DFT results

HSE06 hybrid DFT run on ordered Ga0.5Al0.5Sb [P-4m2, tetragonal], Ti at the Ga position, alloy with ordered site occupancies finished: distance from the Ti atom to its nearest neighbour, Sb (charge 0) = 2.72 Å, displacement of the Ti atom from the lattice site (charge 0) = 0.04 Å, distance from the Ti atom to its nearest neighbour, Sb (charge -1) = 2.74 Å, displacement of the Ti atom from the lattice site (charge -1) = 0.01 Å